First-principles data

formula  case  method  remark  result
aqueous cleavage of the Si-Si bond of SiH2(OH)-SiH2CH3 (a cluster model of carbon-doped silicon) by water  +3 explicit H2O, pure H2O, direct, no adduct  PBE0-D3(BJ)/SMD//B3LYP-D4  this method missed its lab check  relative Gibbs energy of the pre-reactive complex (25 °C, separated reactants as zero) 10.1 kJ mol⁻¹; ΔG_TS vs. isolated reactants (Si–O formation + Si–Si scission + 4 H transfers, T = 25 °C) 130.0 kJ mol⁻¹; G_rel of the product complex (25 °C, reference: infinitely separated reactants) -72.5 kJ mol⁻¹
the aqueous oxidation of the Si-Ge bond of Si(GeH3)(OH)2-GeH3 (a cluster model of SiGe) by H2O2  3 further explicit waters, etchant at 1 mol/L, multistep oxidation  r2SCAN-D4/SMD//B3LYP-D4  this method missed its lab check  relative Gibbs energy of the pre-reactive complex (25 °C, separated reactants as zero) 13.6 kJ mol⁻¹; ΔG_TS1 referenced to the separate reactants (Si–O bond making and H transfer, T = 25 °C) 53.8 kJ mol⁻¹; free energy ΔG of the reaction intermediate referenced to infinitely separated reactants (adduct, 25 °C) 51.0 kJ mol⁻¹; Gibbs energy of the second transition state relative to the separated reactants (Ge-O forms, Si-Ge breaks, O-O breaks and 2 H transfers, 25 °C) 46.0 kJ/mol; G_rel of the product complex (25 °C, reference: infinitely separated reactants) -450.9 kJ mol⁻¹
Si–Ge bond-breaking step in the wet etching of SiGe (modeled by the SiH₂(GeH₃)-GeH₃ cluster) by aqueous HF with acetic acid  associative mechanism, 3 additional explicit waters, preformed etchant complex at 1 mol/L  ωB97M-V/SMD//B3LYP-D4  this method missed its lab check  relative Gibbs energy of the pre-reactive complex (25 °C, separated reactants as zero) 38.0 kJ mol⁻¹; ΔG(separated reactants → TS1) for Si-F formation with 2 H transfers at 25 °C 75.7 kJ mol⁻¹; free energy of intermediate 1 (adduct) at 25 °C with respect to the separated reactants 74.2 kJ mol⁻¹; ΔG(separated reactants → Int2) at 25 °C, with the bond cleaved and a new substituent on the central atom 89.8 kJ mol⁻¹; G_rel of the product complex (25 °C, reference: infinitely separated reactants) -42.6 kJ mol⁻¹
aqueous cleavage of the Hf-O bond of Hf(OH)3-OZr(OH)3 (a cluster model of doped or mixed HfO2) by H3PO4  extra explicit waters: 3, etchant: 1 M, path: new group binds to the metal first  r2SCAN-D4/SMD//B3LYP-D4  this method missed its lab check; includes the metal's uptake of water; the metal may hold too few waters; forms with a further bridge, which can be much lower, were left out  relative Gibbs energy of the pre-reactive complex (25 °C, separated reactants as zero) -67.7 kJ mol⁻¹; activation free energy from the separated reactants to the first transition state (Hf–O bond formation) at 25 °C -65.6 kJ mol⁻¹; relative Gibbs energy of intermediate 1 (bond intact, new group other than H2O on the metal center, 25 °C, separated reactants = 0) -122.5 kJ mol⁻¹; relative free energy of the second transition structure (H transfer) at 25 °C, with the sum of the isolated reactants set to zero -101.2 kJ mol⁻¹; second-intermediate free energy referenced to the free reactants (bond not yet broken, entering group other than water bonded to the metal, 25 °C) -123.6 kJ mol⁻¹; relative Gibbs energy of the third transition state (Hf-O bond formation, 25 °C, separated reactants = 0) -113.8 kJ mol⁻¹
aqueous cleavage of the Al-F bond of AlF2(H2O)3-F by F⁻  extra explicit waters: 3, etchant: 1 M, path: new group binds to the metal first  DLPNO-CCSD(T)/CBS//B3LYP-D4 plus ωB97M-V/SMD solvation  this method missed its lab check  relative Gibbs energy of the pre-reactive complex (25 °C, separated reactants as zero) 1.2 kJ mol⁻¹; activation free energy from the separated reactants to the first transition state (Al–F bond formation) at 25 °C 26.4 kJ mol⁻¹; ΔG of the intermediate vs. separated reactants (bond intact, new ligand other than H2O on the metal, 25 °C) -26.0 kJ mol⁻¹; Gibbs energy of the Al–F cleavage transition state (TS2) at 25 °C measured from the reactants at infinite separation 25.1 kJ mol⁻¹; G_rel of the product complex (25 °C, reference: infinitely separated reactants) 1.8 kJ mol⁻¹
F⁻-assisted hydrolysis of the Si–N bond in the silicon nitride cluster model Si(NH₂)₂F-NHSiH₃ in aqueous solution  3 additional explicit water molecules, 1 M etchant, associative mechanism  ωB97M-V/SMD//B3LYP-D4  this method missed its lab check  relative Gibbs energy of the pre-reactive complex (25 °C, separated reactants as zero) 21.6 kJ mol⁻¹; ΔG_TS1 referenced to the separate reactants (Si–O bond making and H transfer, T = 25 °C) 61.8 kJ mol⁻¹; free energy of intermediate 1 (adduct) at 25 °C with respect to the separated reactants 44.7 kJ mol⁻¹; G(TS2, 2 H transfers) − G(separated reactants) at 25 °C 52.7 kJ mol⁻¹; second-intermediate free energy referenced to the free reactants (adduct, 25 °C) -15.0 kJ mol⁻¹; ΔG‡ of TS3 (step with 2 H transfers) with respect to the separated reactants at 25 °C 54.4 kJ mol⁻¹
Si–Ge oxidation reaction between HO₂⁻ and the Si(GeH₃)F₂–GeH₃ molecular cluster model of SiGe in aqueous solution  multistep oxidation in 1 M etchant with 3 extra explicit solvent waters  ωB97M-V/SMD//B3LYP-D4  this method missed its lab check  relative Gibbs energy of the pre-reactive complex (25 °C, separated reactants as zero) 23.1 kJ mol⁻¹; free energy ΔG of the reaction intermediate referenced to infinitely separated reactants (adduct, 25 °C) -44.5 kJ mol⁻¹; free energy of the second transition state (formation of the Ge-O bond, cleavage of the Si-Ge and O-O bonds and hydrogen transfer) with respect to the isolated reactants at 25 °C -16.5 kJ mol⁻¹; G_rel of the product complex (25 °C, reference: infinitely separated reactants) -516.2 kJ mol⁻¹
breaking of the Al-O bond in a cluster model of Al₂O₃, Al(OH)F(H₂O)-OAl(OH)₂(H₂O), on reaction with OH⁻ in the aqueous phase  hydrolysis reaction, 3 additional explicit waters, etchant concentration 1 mol/L  LC-ωPBE-D3(BJ)/SMD//B3LYP-D4  this method missed its lab check; includes the metal's uptake of water; the metal may hold too few waters; forms with a further bridge, which can be much lower, were left out  relative Gibbs energy of the pre-reactive complex (25 °C, separated reactants as zero) -59.3 kJ mol⁻¹; activation free energy ΔG‡ for breaking the Al-O bond at 25 °C (referenced to infinitely separated reactants) -28.1 kJ mol⁻¹; G_rel of the product complex (25 °C, reference: infinitely separated reactants) -47.6 kJ mol⁻¹
breaking of the silicon-silicon bond in SiHF₂-SiH₃ (a molecular model of silicon) by the HF₂⁻ ion in water  3 additional explicit water molecules, 1 M etchant, associative mechanism  LC-ωPBE-D3(BJ)/SMD//B3LYP-D4  this method missed its lab check  relative Gibbs energy of the pre-reactive complex (25 °C, separated reactants as zero) 18.3 kJ mol⁻¹; activation free energy from the separated reactants to the first transition state (Si–F bond formation) at 25 °C 19.4 kJ mol⁻¹; free energy of intermediate 1 (adduct) at 25 °C with respect to the separated reactants -1.4 kJ mol⁻¹; G_rel of the second TS (H transfer and Si–F bond formation, 25 °C, zero at the isolated reactants) 31.0 kJ mol⁻¹; second-intermediate free energy referenced to the free reactants (adduct, 25 °C) 30.2 kJ mol⁻¹; Gibbs energy of the third transition state relative to the separated reactants (Si-Si breaks, 25 °C) 80.1 kJ/mol
the aqueous cleavage of the Si-C bond of Si(OSiH3)3-CH3 (a cluster model of a low-k organosilicate) by HF with H3O⁺  3 further explicit waters, etchant at 1 mol/L, its parts already together, associative path  LC-ωPBE-D3(BJ)/SMD//B3LYP-D4  this method missed its lab check  relative Gibbs energy of the pre-reactive complex (25 °C, separated reactants as zero) 34.4 kJ mol⁻¹; ΔG_TS1 referenced to the separate reactants (Si–F bond making and H transfer, T = 25 °C) 96.7 kJ mol⁻¹; free energy ΔG of the reaction intermediate referenced to infinitely separated reactants (adduct, 25 °C) 84.0 kJ mol⁻¹; Gibbs free energy change ΔG on going from the separated reactants to the second TS (Si–C scission and hydrogen transfer) at 25 °C 178.3 kJ mol⁻¹; G_rel of the product complex (25 °C, reference: infinitely separated reactants) -68.8 kJ mol⁻¹
aqueous cleavage of the Si-O bond of Si(C3H7)(OH)2-OSiH3 (a cluster model of a low-k film or a silane's monolayer) by water (helped by H3PO4)  3 additional explicit water molecules, 1 M etchant, associative mechanism  r2SCAN-D4/SMD//B3LYP-D4  this method missed its lab check  relative Gibbs energy of the pre-reactive complex (25 °C, separated reactants as zero) 25.8 kJ mol⁻¹; activation free energy from the separated reactants to the first transition state (Si–O bond formation) at 25 °C 85.1 kJ mol⁻¹; free energy ΔG of the reaction intermediate referenced to infinitely separated reactants (adduct, 25 °C) 71.0 kJ mol⁻¹; Gibbs free energy ΔG at 25 °C of the second transition state, involving cleavage of the Si–O bond and 2 hydrogen transfers, referenced to infinitely separated reactants 86.5 kJ mol⁻¹; G_rel of the product complex (25 °C, reference: infinitely separated reactants) 34.0 kJ mol⁻¹
aqueous cleavage of the Si-O bond of Si(OSiH3)2(SiH3)-OSiH3 (a cluster model of silicon's native oxide) by F⁻  3 additional explicit water molecules, 1 M etchant, associative mechanism  r2SCAN-D4/SMD//B3LYP-D4  this method missed its lab check  relative Gibbs energy of the pre-reactive complex (25 °C, separated reactants as zero) 40.2 kJ mol⁻¹; free energy ΔG of the reaction intermediate referenced to infinitely separated reactants (adduct, 25 °C) 26.5 kJ mol⁻¹; Gibbs energy of the Si–O cleavage transition state (TS2) at 25 °C measured from the reactants at infinite separation 63.8 kJ mol⁻¹; G_rel of the product complex (25 °C, reference: infinitely separated reactants) 32.6 kJ mol⁻¹
water attack on BF₂–OSi(OH)₃ with B–O bond rupture in the aqueous phase (molecular model of borosilicate glass)  pure water, 3 explicit water molecules added, via the associative pathway  LC-ωPBE-D3(BJ)/SMD//B3LYP-D4  this method missed its lab check  relative Gibbs energy of the pre-reactive complex (25 °C, separated reactants as zero) 8.4 kJ mol⁻¹; free energy of intermediate 1 (adduct) at 25 °C with respect to the separated reactants -39.5 kJ mol⁻¹; G(TS2, 3 H transfers) − G(separated reactants) at 25 °C -18.3 kJ mol⁻¹; second-intermediate free energy referenced to the free reactants (adduct, 25 °C) -17.8 kJ mol⁻¹; ΔG(separated reactants → B-O cleavage TS3) at 25 °C 11.7 kJ mol⁻¹; G_rel of the product complex (25 °C, reference: infinitely separated reactants) -24.9 kJ mol⁻¹
the aqueous cleavage of the Nb-O bond of NbO(OH)2-ONbO(OH)2 (a cluster model of Nb2O5) by HF with H3O⁺  3 further explicit waters, etchant at 1 mol/L, its parts already together, a path on which the metal first binds the new group  ωB97M-V/C-PCM//B3LYP-D4  this method missed its lab check; includes the metal's uptake of water; the metal may hold too few waters; forms with a further bridge, which can be much lower, were left out  relative Gibbs energy of the pre-reactive complex (25 °C, separated reactants as zero) -48.5 kJ mol⁻¹; ΔG_TS1 referenced to the separate reactants (Nb–F bond making and H transfer, T = 25 °C) -33.1 kJ mol⁻¹; ΔG of the intermediate vs. separated reactants (bond intact, new ligand other than H2O on the metal, 25 °C) -98.4 kJ mol⁻¹; Gibbs energy of the Nb–O cleavage transition state (TS2) at 25 °C measured from the reactants at infinite separation -62.0 kJ mol⁻¹; G_rel of the product complex (25 °C, reference: infinitely separated reactants) -83.9 kJ mol⁻¹
aqueous oxidation of the Ge-Ge bond of Ge(GeH3)(OH)2-GeH3 (a cluster model of germanium) by peracetic acid with HF  stepwise oxidation mechanism, with 3 additional explicit waters, etchant as a preformed complex at 1 M  ωB97M-V/SMD//B3LYP-D4  this method missed its lab check  relative Gibbs energy of the pre-reactive complex (25 °C, separated reactants as zero) 8.7 kJ mol⁻¹; free energy ΔG of the reaction intermediate referenced to infinitely separated reactants (adduct, 25 °C) 20.7 kJ mol⁻¹; G_rel of the product complex (25 °C, reference: infinitely separated reactants) -370.6 kJ mol⁻¹
Ge–Si oxidation reaction between HO₂⁻ and the Ge(SiH₃)₃–SiH₃ molecular cluster model of SiGe in aqueous solution  multistep oxidation in 1 M etchant with 3 extra explicit solvent waters  ωB97M-V/C-PCM//B3LYP-D4  this method missed its lab check  relative Gibbs energy of the pre-reactive complex (25 °C, separated reactants as zero) 24.9 kJ mol⁻¹; ΔG(IM1) vs. separated reactants (bond intact, 25 °C) -10.6 kJ mol⁻¹; second-intermediate free energy ΔG measured from the separate reactants at 25 °C (bond ruptured, nothing bound in its place) -13.3 kJ mol⁻¹; Gibbs energy of the third transition state relative to the separated reactants (Ge-O forms and O-O breaks, 25 °C) 24.6 kJ/mol; G_rel of the product complex (25 °C, reference: infinitely separated reactants) -397.1 kJ mol⁻¹